{"compound": "hexagonal Ba3Co(CN)3", "space_group": "P63/m", "system": "hole-type charge carriers", "method": "HSE06 with spin–orbit coupling", "thermopower S with 1e+18 carriers/cm³ at 300 K [uV/K]": 682, "thermopower S with 1e+19 carriers/cm³ at 300 K [uV/K]": 484, "thermopower S with 1e+20 carriers/cm³ at 300 K [uV/K]": 286, "thermopower S with 1e+21 carriers/cm³ at 300 K [uV/K]": 94}